Formula & Space group & Functional & Magnetic moment [Bohr magnetons per atom] \\
\hline
SbCO2I3 & R32 & r2SCAN+D4 & 0.0 \\
Ba$_2$Bi$_2$K$_4$O & #139 & r2SCAN+rVV10 & 0.0 \\
Ca$_3$Cd$_2$N & #164 & r²SCAN & 0.0 \\
BaCl$_6$Te & #148 & r2SCAN+rVV10 & 0.0 \\
B$_7$Be$_{16}$Hf$_6$ & #225 & r²SCAN & 0.0 \\
Zr5Ge3 & P63/mcm & r²SCAN & 0.0 \\
ordered Na$_{0.5}$Li$_{1.5}$Pb & #62 & r²SCAN & 0.0 \\
Cu$_4$Ru$_5$Ti$_6$ & #139 & r²SCAN & 0.0 \\
AsAuCa & #216 & r2SCAN+rVV10 & 0.0 \\
K$_2$O$_9$S$_2$Zn$_2$ & #79 & r2SCAN+rVV10 & 0.0 \\
MnIrGa & I-4m2 & r²SCAN & 0.0 \\
HgNbVO6 & Cm & r2SCAN+D4 & 0.0 \\
Ag$_2$O$_4$SiZn & #7 & r²SCAN & 0.0 \\
B$_6$RhRu$_3$ & #187 & r²SCAN & 0.0 \\
Li2PdCl4 & C2/m & r²SCAN & 0.0 \\
As$_2$H$_4$KNa & #5 & r2SCAN+rVV10 & 0.0 \\
LuIrSi & Pnma & GGA-PBE & 0.0 \\
MoSiTi & #189 & r²SCAN & 0.0 \\
Tl2PdLi & P4/mmm, no. 123 & r²SCAN & 0.0 \\
BrClPb & #62 & r2SCAN+rVV10 & 0.0 \\
SrAlSn & P63mc & r²SCAN & 0.0 \\
Hg$_2$(HF$_2$)F·2H$_2$O & #65 & r2SCAN+D4 & 0.0 \\
ZnC$_2$PH$_6$Cl & #36 & r2SCAN+rVV10 & 0.0 \\
CdO$_4$Se & #31 & r2SCAN+rVV10 & 0.0 \\